Calculations on Nb₂Ba₃O₇ (space group I4/mmm) with HSE yield a calculated band gap of 0.00 eV.
Calculations on GaZn₃AgS₅ (space group P1) with derived from DFT (r²SCAN) yield a band gap of the r2SCAN run from which G0W0 starts of 2.22 eV.